BiTeH (space group P-1)
functional: HSE06
computed band gap: 0.0 eV

Ba2PdSe (space group R-3m)
functional: LDA+SOC
remark: doubtful
average electron effective mass: 0.18 mₑ

ordered In0.25Al0.75Sb0.25As0.75 (space group P3m1), ε_biax = -3% in the (10-10) plane
functional: GGA-PBEsol
elastic strain energy: 18.30 meV per atom
mean in-plane stress (negative in compression): -3.874 GPa

Y2Zn3Al (space group Cm)
functional: r²SCAN
lattice parameter a: 10.34 Å
b lattice parameter: 4.448 Å
c: 7.169 Å
density: 5.537 g/cm3
mean NN distance: 2.721 Å
lattice angle β of the conventional cell: 133.2 deg

Sr3STe2 (space group P-3m1)
functional: r²SCAN
single-crystal elastic constant C13: 26.76 GPa
single-crystal elastic constant C33: 65.09 GPa
single-crystal elastic constant C44: 32.80 GPa
polycrystalline Poisson's ratio ν (Hill average): 0.235
polycrystalline longitudinal elastic wave velocity v_l: 4.053 km s⁻¹
transverse elastic wave velocity in the polycrystal: 2.384 km s⁻¹

BaScF5 (space group P4/mmm)
functional: GGA-PBEsol
remark: doubtful: two programs disagree under PBEsol
ε_s: 24

B2 titanium aluminide
functional: PET-OMAD-S (machine-learned potential)
relative energy vs. the P4/mmm polymorph: 101.7 meV per atom

Ba2HfTaO6 (space group Fm-3m)
functional: HSE06
enthalpy of formation: -3.2 eV per atom

gallium niobate (space group F-43m)
functional: HSE06+BSE
E_b^exc of the direct-exciton ground state: 2.559 eV
energy of the lowest optically active exciton: 4.260 eV
refractive index at λ = 589 nm from the Bethe–Salpeter equation: 1.678

ordered Mg0.25Zn0.25Hg0.5Se0.25Te0.75 (space group Pmm2)
functional: MACE-MPA-0 (machine-learned potential)
enthalpy of formation: -0.4 eV per atom

BeZnS2 (space group P-4m2), ε_biax = -3% in the (001) plane
functional: r²SCAN
lattice parameter a: 3.501 Å
c: 5.336 Å
density: 3.516 g/cm3
mean NN distance: 2.160 Å
minimum first-shell coordination distance d_min of Zn: 2.292 Å
maximum first-shell Zn–neighbour separation r_max: 2.292 Å

ordered Si0.5Ge0.1Sn0.4 (space group I-4m2)
functional: r²SCAN
average electron effective mass: 0.11 mₑ